{"formula": "orthorhombic Zn3Sn2O7", "sg": "Cmc21, no. 36", "case": "neutral missing Sn atom, vs. pure elements, 48 atoms/cell", "xc": "r2SCAN+D3(BJ)-ATM", "formation energy [eV]": 11.2}
{"formula": "rhombohedral Hf2Ti2VN5", "sg": "R-3m, no. 166", "case": "neutral Hf-on-vanadium antisite, vs. pure elements, 40 atoms/cell", "xc": "HSE", "remark": "doubtful: it includes the strain energy of another functional's geometry", "formation energy [eV]": -2.1}
{"formula": "monoclinic BaPb2Ti3O9", "sg": "Pm, no. 6", "case": "neutral missing O atom (site 4 of 9), vs. pure elements, 30 atoms/cell", "xc": "MACE-MPA-0 (machine-learned potential)", "formation energy [eV]": 5.4}
{"formula": "hexagonal LaFe2Ga9", "sg": "P6/mmm, no. 191", "case": "neutral interstitial Ga, vs. pure elements, 24 atoms/cell", "xc": "vdW-DF-C09", "remark": "doubtful: it includes the strain energy of another functional's geometry", "formation energy [eV]": 1.5}